At the r2SCAN on an unrelaxed geometry taken from a crystal level, gaseous Mo4F20 (from the crystal with space group C2/m, 1 formula unit per primitive cell) shows an energy of the broken-symmetry S = 0 state relative to the broken-symmetry S = 1 state of 0.0 kJ/mol, an energy of the S = 2 state relative to the broken-symmetry S = 1 state of 4.0 kJ/mol, an energy of the S = 0 state relative to the broken-symmetry S = 1 state of 135 kJ/mol, an energy of the S = 4 state relative to the broken-symmetry S = 1 state of 904 kJ/mol and an energy of the S = 6 state relative to the broken-symmetry S = 1 state of 1979 kJ/mol.